Simulation summary

With HSE06-D3//r2SCAN+rVV10, we obtain for acetylacetone (enol) adsorbed on Si(111), with one Cl on each top Si atom (coverage 0.87 per nm², intact) (remark: not checked against measurements) an adsorption energy (negative if bound) of -0.42 eV.
With BEEF-vdW + harmonic transition-state theory on rescaled rev-vdW-DF2 geometries and vibrations, we obtain for outward migration of oxygen at W(110) (1.8 O atoms/nm², from its most stable site 2.15 to 4.3 Å deep to that on the surface) a log10 of the rate constant in s⁻¹ (200 °C) of 7.0, a log10 of the rate constant in s⁻¹ (300 °C) of 8.0 and a log10 of the rate constant in s⁻¹ (400 °C) of 8.8.
With r2SCAN+rVV10, we obtain for adsorbed W cluster of size n = 4 on Ta(110) (lowest flat-lying form) a shortest W-W distance within the cluster of 2.53 Å, a shortest distance to a surface Ta atom of 2.55 Å, a net Bader charge on the cluster of -1.49 e, a net Hirshfeld spin moment on the cluster of 0.0 μB and an adhesion energy against the free cluster frozen in this shape (positive if bound) of 16.85 eV.
Calculations on LaRhGe2 (space group Cmcm) (r2SCAN structure, axes c < a < b) with LAK yield a product ρλ of resistivity and mean free path (constant mean free path, along a) of 12.5 ×10⁻¹⁶ Ω m², a product ρλ of resistivity and mean free path (constant mean free path, along b) of 43.8 ×10⁻¹⁶ Ω m², a product ρλ of resistivity and mean free path (constant mean free path, along c) of 10.2 ×10⁻¹⁶ Ω m² and a product ρλ of resistivity and mean free path (constant mean free path, from the conductivity's mean over directions) of 14.9 ×10⁻¹⁶ Ω m².